DFT results

| crystal | symmetry | functional | remark | atomic volume [A^3/atom] |
|---|---|---|---|---|
| BiNd2O2 | I4/mmm, No. 139 | MACE-MPA-0 (machine-learned potential) | - | 22.7 |
| PtSrSb2O6 | R3, No. 146 | PET-OMat-S (machine-learned potential) | doubtful: it relaxed to a cell whose proportions differ from the given one's by over 8% | 17.5 |